r2SCAN gives Sb replacing Mo in barium molybdenum oxide (BaMoO₃) (P6₃/mmc) (substituted fraction x = 1/8) a density of states within about 0.4 eV of the Fermi energy of 0.406 states/eV per atom. PBEsol gives the (100) face of magnesium mercury telluride (MgHg₂Te₃) (Cmc2₁) (13.7 Å thick film) a calculated direct gap Eg,dir of 1.091 eV. PBEsol gives CaCs₂Cl₂I₂ (I4/mmm) a formation energy of -2.07 eV atom⁻¹. RS-DDH gives N replacing O in magnesium zinc oxide (Mg₃ZnO₄) (P4̄3m) (substituted fraction x = 1/16) a calculated highest occupied to lowest unoccupied eigenvalue gap of 2.100 eV, a net spin magnetisation per cell of 1 μB and a maximum site-projected spin moment of 0.565 μB. LDA gives a neutral vacant Se site (site 1 of 3) in a sheet of Ga₅InTe₃Se₃ (supercell size: 36 atoms, reference: pure elements) (remark: doubtful: it includes the strain energy of another functional's geometry) an E_f of 2.70 eV. HSE06 gives the (112̄0) face of cesium potassium cadmium phosphide (Cs₂K₂CdP₂) (R3̄m) (8.6 Å thick film) an average nearest-neighbour interatomic distance of 2.960 Å, a separation of the film's two opposite outermost atomic planes of 6.497 Å and a minimum nearest-neighbour distance of 2.397 Å. HSE06 gives N replacing As (6-fold site) in tungsten arsenide (WAs₂) (C2/m) (substituted fraction x = 1/24) a density of states within about 0.4 eV of the Fermi energy of 0.292 states/eV per atom. PBEsol predicts that the (112̄0) face of barium thallium arsenide (BaTlAs) (P3m1) (6.9 Å thick film) has an ionization energy of 3.26 eV.